Compound & Space group & Case & Theory & Remark & Result \\
\hline
NiAl & Pm-3m & free-standing 0.61 nm diameter [110] nanowire, 10 atoms per repeat, as Al5Ni5 & r²SCAN & magnetic here, unlike the bulk, perhaps spuriously; functionals differ widely on its moments; its moments gain little, and may vanish with more k-points & largest local magnetic moment on any atom 0.22 Bohr magnetons; minimum atomic magnetic moment m$_{min}$ (negative when opposite to the largest moment) 0.00 Bohr magnetons; sum of local magnetic moments per 10-atom cell 0.60 Bohr magnetons \\
Zn(C$_2$H$_5$)(hfac)* → Zn(C$_2$H$_5$)* + hfac* on the Ru(0001) surface & - & hfac: hexafluoroacetylacetonate & rev-vdW-DF2 & this method missed its lab check; the saddle has no imaginary mode on a rigid slab & activation barrier relative to the adsorbed reactant 0.10 eV; transition-state energy relative to the gas-phase reactant -2.85 eV \\